{"compound": "trigonal hafnium diselenide (0001)/cubic ceria(111) interface", "method": "r2SCAN+rVV10", "work of separation per unit area [J/m²]": 0.427, "smallest cross-interface atomic separation [angstrom]": 3.41, "interface dipole barrier [eV]": -0.449}
{"compound": "hexagonal NdGa₂(101̄1)/hexagonal magnesium(0001) interface", "method": "r2SCAN+rVV10", "work of separation per unit area [J/m²]": 1.60, "smallest cross-interface atomic separation [angstrom]": 2.71, "work function of NdGa₂ minus that of Mg [eV]": 0.0573}
{"compound": "Ba3Y4O9", "space_group": "R32", "method": "DFT (r2SCAN)", "bulk modulus B [GPa]": 110}
{"compound": "P63/mmc AlTi4N3(0001) on F-43m InAs(111)A", "method": "r2SCAN+rVV10", "smallest cross-interface atomic separation [angstrom]": 2.60, "interface dipole barrier [eV]": 0.726}
{"compound": "orthorhombic ditungsten carbide (101)/fcc gold(100) interface, coincidence cell 4", "method": "r2SCAN+rVV10", "work of separation per unit area [J/m²]": 3.36, "smallest cross-interface atomic separation [angstrom]": 2.51, "work function of W₂C minus that of Au [eV]": -0.879}
{"compound": "a-ZrO₂ with a W₃Lu overlayer", "method": "DFT (r2SCAN)", "remark": "a learned potential made the glass", "vacuum work function of the separated metal slab [eV]": 3.20, "unrelaxed work of separation [J/m²]": 3.92}
{"compound": "TiSi2 on CdTe(110)", "method": "r2SCAN with HSE06 band edges", "remark": "this method failed a lab check: a barrier's change between two contacts on one III–V crystal; this method failed a lab check: a barrier's change between two nitrides or other such compounds on Si or Ge", "n-type Schottky barrier height [eV]": 0.263, "p-type Schottky barrier height [eV]": 0.980}
{"compound": "1L-tungsten ditelluride/1L-Mo₀.₅W₀.₅Se₂", "method": "r2SCAN+rVV10", "interlayer binding energy [meV/Å^2]": 17.3, "d_int [angstrom]": 3.73, "interfacial dipole step ΔV [eV]": -0.0423}
{"compound": "GaSb/AlAs0.25Sb0.75 on AlAs0.25Sb0.75(001)", "method": "HSE06 with spin–orbit coupling", "electron barrier from GaSb into AlAs₀.₂₅Sb₀.₇₅ [eV]": 0.187, "hole barrier from GaSb into AlAs₀.₂₅Sb₀.₇₅ [eV]": 0.636, "theoretical E_g(GaSb) [eV]": 0.650, "theoretical E_g(AlAs₀.₂₅Sb₀.₇₅) [eV]": 1.47}
{"compound": "Li-ended γ-LiAlO2-structured lithium aluminate (101) covered by AgMg(110)", "method": "r2SCAN+rVV10", "remark": "this method failed a lab check: a work of adhesion's change between two substrates", "interface separation energy [J/m²]": 0.650, "adhesion work (no more than twice the surface energy of the metal) [J/m²]": 0.649, "Young–Dupré contact angle [degrees]": 114}
{"compound": "antifluorite-structured sodium oxide (110) covered by gold(001)", "method": "r2SCAN+rVV10", "remark": "this method failed a lab check: a work of adhesion's change between two substrates", "interface separation energy [J/m²]": 1.15, "adhesion work (no more than twice the surface energy of the metal) [J/m²]": 1.15, "Young–Dupré contact angle [degrees]": 100}
{"compound": "1L-calcium iodide/1L-tungsten diselenide", "method": "r2SCAN+rVV10 with HSE06 band edges", "remark": "this method failed a lab check: barrier for holes", "hole barrier from WSe₂ into CaI₂ [eV]": 1.87}
{"compound": "cubic SiGe(110) grown on hexagonal tungsten disulfide (0001)", "method": "r2SCAN+rVV10 with HSE06 band edges", "hole barrier from SiGe into WS₂ [eV]": 0.287, "electron barrier from WS₂ into SiGe [eV]": -0.209}
{"compound": "orthorhombic Ti₃B₄(001)/rhombohedral bismuth selenide (0001) interface", "method": "r2SCAN+rVV10", "smallest cross-interface atomic separation [angstrom]": 2.17, "interface dipole barrier [eV]": -1.12}
{"compound": "Pm-3m TiIr3(100) on Pnma Sb2S3(100)", "method": "r2SCAN+rVV10", "smallest cross-interface atomic separation [angstrom]": 2.23, "interface dipole barrier [eV]": -0.193}
{"compound": "I4/mmm La2BiO2(101) on P-3m1 Ce2N2Se(01-11)", "method": "r2SCAN+rVV10", "smallest cross-interface atomic separation [angstrom]": 2.32, "interface dipole barrier [eV]": -1.73}
{"compound": "ReRh on amorphous Al2O3", "method": "DFT (r2SCAN)", "remark": "a learned potential made the glass", "vacuum work function of the separated metal slab [eV]": 4.51, "unrelaxed work of separation [J/m²]": 1.51}
{"compound": "A-type neodymium oxide (0001) grown on hexagonal molybdenum disulfide (0001)", "method": "r2SCAN+rVV10 with HSE06 band edges", "remark": "4f levels left out", "hole barrier from Nd₂O₃ into MoS₂ [eV]": -1.65, "electron barrier from MoS₂ into Nd₂O₃ [eV]": 2.17}
{"compound": "bcc sodium(100)/tetragonal Ba₂Nb₅O₉(001) interface", "method": "r2SCAN+rVV10", "work of separation per unit area [J/m²]": 1.31, "smallest cross-interface atomic separation [angstrom]": 2.45, "work function of Na minus that of Ba₂Nb₅O₉ [eV]": -0.439}
{"compound": "P21/m Nb2Se3(10-1) on Ibam Ba2ZnBi2(010)", "method": "r2SCAN+rVV10", "remark": "this method failed a lab check: work of separation", "work of separation per unit area [J/m²]": 0.740}
{"compound": "I41/amd YSi2(101) on P-3m1 BaMg2P2(0001), fit 3", "method": "r2SCAN+rVV10", "remark": "this method failed a lab check: work of separation", "work of separation per unit area [J/m²]": 1.15}
{"compound": "Pa-3 PdSb2(110) on R-3m RbHoSe2(10-14)", "method": "r2SCAN+rVV10", "smallest cross-interface atomic separation [angstrom]": 2.59, "interface dipole barrier [eV]": 1.16}
{"compound": "1L-MoSi₂N₄/1L-gallium selenide", "method": "r2SCAN+rVV10 with HSE06 band edges", "remark": "this method failed a lab check: barrier for holes", "hole barrier from GaSe into MoSi₂N₄ [eV]": -0.340}
{"compound": "orthorhombic scandium(III) telluride (001) grown on cubic germanium(110)", "method": "r2SCAN+rVV10 with HSE06 band edges", "hole barrier from Sc₂Te₃ into Ge [eV]": -0.110, "electron barrier from Ge into Sc₂Te₃ [eV]": -0.452}